Crystal	Space group	Case	Theory	Density of states within about 0.2 eV of the Fermi level [states/eV per atom]
TiZrSe4	P2/m, #10	[010] axis strained by -3%, remaining dimensions unchanged	DFT (LDA)	0.245